| compound | case | functional | remark | result |
|---|---|---|---|---|
| reaction MoO2(acac)2* + O* → MoO2(CH3C(O)CC(CH3)O)(acac)* + OH* on Mo(110) | acac: acetylacetonate | harmonic transition-state theory on r2SCAN+rVV10//rev-vdW-DF2 | the same calculation in rev-vdW-DF2 missed its lab check on barriers | log10 k_fwd (s⁻¹ per site, unit coverages) at 200 °C 1.0; log10 k_fwd (s⁻¹ per site, unit coverages) at 300 °C 3.1; log10 k_fwd (s⁻¹ per site, unit coverages) at 400 °C 4.5 |
| the reaction SiH3N(CH3)2* → SiH2N(CH3)2* + H* on Si-terminated tetragonal MoSi2(112) | - | harmonic transition-state theory on RPBE//rev-vdW-DF2 | the saddle has no imaginary mode on a rigid slab | log₁₀ of the forward rate constant kf (s⁻¹) at 200 °C 7.7; log₁₀ of the forward rate constant kf (s⁻¹) at 300 °C 8.4; log₁₀ of the forward rate constant kf (s⁻¹) at 400 °C 8.9; log10(k_rev/s⁻¹) at 300 °C, per site at unit coverages 0.7; log10 of the reactive uptake coefficient per gas-surface collision at T = 300 °C -8.3 |
| MoO(OH)Cl2* → MoO2Cl2* + H* on the Si-terminated Mo3Si(110) surface | - | harmonic transition-state theory on RPBE//rev-vdW-DF2 | - | log₁₀ of the forward rate constant kf (s⁻¹) at 200 °C 4.8; log₁₀ of the forward rate constant kf (s⁻¹) at 300 °C 6.3; log₁₀ of the forward rate constant kf (s⁻¹) at 400 °C 7.3; log10(k_rev/s⁻¹) at 300 °C, per site at unit coverages 8.7 |
| the reaction Ru(cymene)(chd)* + O* → Ru(cyclo[C(CH(CH3)2)CHCHC(CH2)CHCH])(chd)* + OH* on Ru(0001) | chd: 1,3-cyclohexadiene, cymene: p-cymene | harmonic transition-state theory on rev-vdW-DF2 | this method missed its lab check on barriers | log10 k_fwd (s⁻¹ per site, unit coverages) at 200 °C -0.4; log10 k_fwd (s⁻¹ per site, unit coverages) at 300 °C 2.0; log10 k_fwd (s⁻¹ per site, unit coverages) at 400 °C 3.6; log10(k_rev/s⁻¹) at 300 °C, per site at unit coverages -16.7 |
| CH3F(a) → CH3(a) + F(a) on the Al-terminated (001) face of θ-CuAl2 | - | harmonic transition-state theory on r2SCAN+rVV10//rev-vdW-DF2 | the same calculation in rev-vdW-DF2 missed its lab check on barriers; a structure isn't fully relaxed | log₁₀ of the forward rate constant kf (s⁻¹) at 200 °C 9.0; log₁₀ of the forward rate constant kf (s⁻¹) at 300 °C 9.7; log₁₀ of the forward rate constant kf (s⁻¹) at 400 °C 10.1; log10(k_rev/s⁻¹) at 300 °C, per site at unit coverages -12.0; log10 of the reactive uptake coefficient per gas-surface collision at T = 300 °C -2.4 |
| the reaction Al(CH3CH(CH2)CH3)2I* → Al(CH3CH(CH2)CH3)2* + I* on Al-terminated Al3Ti(110) | - | harmonic transition-state theory on r2SCAN+rVV10//rev-vdW-DF2 | the same calculation in rev-vdW-DF2 missed its lab check on barriers; no saddle, as the path falls straight to the products; further bonds break past the saddle | log₁₀ of the forward rate constant kf (s⁻¹) at 200 °C 13.0; log₁₀ of the forward rate constant kf (s⁻¹) at 300 °C 13.1; log₁₀ of the forward rate constant kf (s⁻¹) at 400 °C 13.1; log10(k_rev/s⁻¹) at 300 °C, per site at unit coverages 11.2; log10 of the reactive uptake coefficient per gas-surface collision at T = 300 °C 0.0 |
| cleavage of adsorbed cyclo[CH(SiCl)CHCHCHCH] into adsorbed cyclopentadienyl and adsorbed SiCl on the mixed Co/Si-terminated CoSi(100) surface | - | harmonic transition-state theory on RPBE//rev-vdW-DF2 | - | log₁₀ of the forward rate constant kf (s⁻¹) at 200 °C 6.5; log₁₀ of the forward rate constant kf (s⁻¹) at 300 °C 7.7; log₁₀ of the forward rate constant kf (s⁻¹) at 400 °C 8.5; log10(k_rev/s⁻¹) at 300 °C, per site at unit coverages 8.6 |
| the reaction CHNH2* → CNH2* + H* on Si-terminated IrSi(011) (axes b < a < c) | - | harmonic transition-state theory on rev-vdW-DF2 | this method missed its lab check on barriers | log₁₀ of the forward rate constant kf (s⁻¹) at 200 °C 2.6; log₁₀ of the forward rate constant kf (s⁻¹) at 300 °C 4.6; log₁₀ of the forward rate constant kf (s⁻¹) at 400 °C 6.0; log10(k_rev/s⁻¹) at 300 °C, per site at unit coverages 4.5 |
| reaction of Al(CH3CH(CH2)CH3)3Cl* with Rh(CO)2* to give Al(CH3CH(CH2)CH3)2Cl* and Rh(CH3CH(CH2)CH3)(CO)2* on the Al/Rh-terminated (110) surface of RhAl | - | harmonic transition-state theory on r2SCAN+rVV10//rev-vdW-DF2 | the same calculation in rev-vdW-DF2 missed its lab check on barriers | log10 k_fwd (s⁻¹ per site, unit coverages) at 200 °C 4.3; log10 k_fwd (s⁻¹ per site, unit coverages) at 300 °C 5.7; log10 k_fwd (s⁻¹ per site, unit coverages) at 400 °C 6.7 |
| CH3CCHCCH2* → CH2CCHCCH2* + H* on the Al-terminated RuAl(100) surface | - | harmonic transition-state theory on r2SCAN+rVV10//rev-vdW-DF2 | the same calculation in rev-vdW-DF2 missed its lab check on barriers | log₁₀ of the forward rate constant kf (s⁻¹) at 200 °C -2.8; log₁₀ of the forward rate constant kf (s⁻¹) at 300 °C -0.3; log₁₀ of the forward rate constant kf (s⁻¹) at 400 °C 1.6; log10(k_rev/s⁻¹) at 300 °C, per site at unit coverages 6.4 |
| the reaction Pt(CH2CHCH2)* → Pt(CH2CHCH)* + H* on Si-terminated PtSi(011) (axes b < a < c) | - | harmonic transition-state theory on optB88-vdW//rev-vdW-DF2 | the same calculation in rev-vdW-DF2 missed its lab check on barriers; the barrier may be too low, as DFT didn't follow the whole path | log₁₀ of the forward rate constant kf (s⁻¹) at 200 °C 2.7; log₁₀ of the forward rate constant kf (s⁻¹) at 300 °C 4.5; log₁₀ of the forward rate constant kf (s⁻¹) at 400 °C 5.7; log10(k_rev/s⁻¹) at 300 °C, per site at unit coverages 3.6 |
| NH3_ad + Cl_ad → NH2_ad + HCl_ad on TaN(10-11) (ε phase, N-terminated) | - | harmonic transition-state theory on r2SCAN+rVV10//rev-vdW-DF2 | the same calculation in rev-vdW-DF2 missed its lab check on barriers; freeing the products takes more than this barrier; only an estimate, as no saddle converged; a reactant or product has no intact minimum | log10 k_fwd (s⁻¹ per site, unit coverages) at 200 °C -7.3; log10 k_fwd (s⁻¹ per site, unit coverages) at 300 °C -3.6; log10 k_fwd (s⁻¹ per site, unit coverages) at 400 °C -1.0 |